{"compound": "4H-silicon carbide", "system": "Be(C) defect, quasi-cubic (k) C site, total magnetic moment 0 μB for q = +2 and 1 μB for q = +1, metastable configuration for q = +1", "method": "DD-r²SCAN + one-dimensional multiphonon theory with HSE06 coupling", "remark": "it has rearranged away from the named sites; one charge is never the lowest (negative U); such values missed their lab check badly, and real capture can be far faster", "direct multiphonon hole capture cross-section at 300 K, charge state +1 [cm²]": 9e-22}
{"compound": "gas-phase reaction Zr(OH) → Zr + OH", "method": "a collision-limit estimate on CCSD(T)//PBE0-D3(BJ)", "remark": "not checked against measurements; spin-orbit coupling is treated only roughly; a ground state's spin is unsure", "upper-bound log10 k(p→∞) at 200 °C, with k in s⁻¹": -40.3, "upper-bound log10 k(p→∞) at 300 °C, with k in s⁻¹": -30.5, "upper-bound log10 k(p→∞) at 400 °C, with k in s⁻¹": -23.6}
{"compound": "TiP-type hafnium phosphide", "space_group": "P63/mmc, hexagonal", "method": "rev-vdW-DF2", "remark": "not checked against measurements", "ΔHf(298 K) from Hf(s) and P(s, black), harmonic approximation [eV/atom]": -1.333}
{"compound": "NH3* + Cl* → NH2* + HCl* on the Mo/N-terminated β-Mo2N(001) surface", "method": "optB88-vdW//rev-vdW-DF2", "remark": "the same calculation in rev-vdW-DF2 missed its lab check; the program warned about an electronic state; the top lies below the separated reactants or products", "ΔE‡ from the separately adsorbed reactants [eV]": 1.74}
{"compound": "HBr adsorbed on bare Al(111)", "system": "coverage 0.91 per nm², reacted: split into Br (on Al) and H (on Al), 1 Br-H bond opened", "method": "vdW-DF2", "remark": "the same calculation in r2SCAN+rVV10 missed its lab check; other products may be lower", "adsorption energy with surface reaction, referenced to the gas-phase molecule (exothermic negative) [eV]": -1.50}
{"compound": "RuBr2(CO)4⁺ → RuBr2(CO)3⁺ + CO (gas phase)", "method": "ωB97M-V//ωB97X-D3(BJ)", "remark": "not checked against measurements", "dissociation energy at 0 K [eV]": 1.47}
{"compound": "Mo(110) with an adatom", "system": "added Mo atom (originally bonded to 4 Mo) carrying 3 HCOO, 1.75 nm² cell", "method": "r²SCAN+rVV10", "remark": "a state may be metastable", "atoms-in-molecules (AIM) Bader charge of Mo [e]": 1.00, "total ligand charge from Bader analysis [e]": -3.46, "distance the Mo atom is displaced outwards [angstrom]": 0.08, "d_min(Mo–surface) [angstrom]": 2.31, "number of bonds anchoring the molybdenum atom to the surface that remain": 2}
{"compound": "gas-phase dissociative electron attachment e⁻ + SiH(NMe2)2 → SiH(NMe2) + NMe2⁻", "method": "PBE0-D3(BJ)//ωB97X-D3(BJ)", "remark": "not checked against measurements", "0 K thermochemical threshold energy [eV]": 1.85}
{"compound": "the reaction N2H4* → 2 NH2* on Rh(111) precovered with 2.0 CH2CHCH2 per nm²", "system": "1.01 nm² cell", "method": "optB88-vdW//rev-vdW-DF2", "remark": "the same calculation in rev-vdW-DF2 missed its lab check on clean surfaces' barriers; any barrier to entering the layer is left out", "TS energy vs. gas-phase reactant [eV]": -0.91}
{"compound": "atomic Co overlayer on CoSi(100) with both Co and Si exposed", "system": "A = 1.17 nm²", "method": "rev-vdW-DF2", "remark": "not checked against measurements; lies above a mixture of thinner and denser layers in rev-vdW-DF2", "mean formation energy per adsorbate at 17.9 per nm², against Co(s) [eV]": 0.41}
{"compound": "isolated neutral Rb–Hf atom pair", "system": "lowest-energy electronic solution found, vs. two non-interacting atoms", "method": "scalar-relativistic MP2", "remark": "not checked against measurements; lacks spin-orbit coupling, which matters here", "interatomic potential at 1.1 Å [eV]": 143.9, "interatomic potential at 1.2 Å [eV]": 95.51, "interatomic potential at 1.3 Å [eV]": 64.64, "interatomic potential at 1.4 Å [eV]": 44.19, "interatomic potential at 1.5 Å [eV]": 30.54, "interatomic potential at 1.6 Å [eV]": 21.21}
{"compound": "CO2 adsorbed on Si(100)-(2×1), with one OH and one H on each dimer, and every OH on the same side of the row", "system": "coverage 0.85 per nm², intact", "method": "r²SCAN+rVV10", "remark": "at best metastable, as a reacted form is lower in r2SCAN+rVV10", "minimum H-bond length, surface O-H···O (H···acceptor distance) [angstrom]": 1.98, "largest adsorption-induced change in C-O bond length [angstrom]": 0.005}
{"compound": "H3PO4-aided aqueous reaction of water with the SiO2 model cluster Si(OSiH3)3-OH that breaks the Si–O bond", "system": "3 additional explicit water molecules, 1 M etchant, associative mechanism", "method": "r²SCAN-D4/SMD//B3LYP-D4", "remark": "this method missed its lab check; the change with temperature is unreliable", "log10 of the Eyring rate constant per bond (s⁻¹) at 80 °C and 1 M etchant": 1.1, "log10 of the Eyring rate constant per bond (s⁻¹) at 160 °C and 1 M etchant": 1.1}
{"compound": "an isolated pair of neutral Cl and Co atoms", "system": "lowest electronic state found, relative to the separate atoms", "method": "scalar-relativistic ωB97M-V", "remark": "not checked against measurements", "interatomic potential at 1.8 Å [eV]": -2.654}
{"compound": "surface decomposition of SiBr4* to SiBr3* + Br* on the Si termination of Mo3Si(110)", "method": "RPBE//rev-vdW-DF2", "remark": "DFT didn't follow the whole path; the reactant is unbound in this method, so this means little", "activation barrier relative to the adsorbed reactant [eV]": 0.20}
{"compound": "gas-phase reaction ZnH(NH2) → ZnH + NH2", "method": "PBE0-D3(BJ)", "reactant Zn-N distance to the leaving group [angstrom]": 1.805, "total Mayer-Wiberg bond order to the leaving ligand": 0.48, "reciprocal of the compliance constant of the bond that breaks [N/m]": 298, "Bader fragment charge of the leaving ligand before dissociation [e]": -0.55, "unrelaxed electronic dissociation energy [kJ/mol]": 364}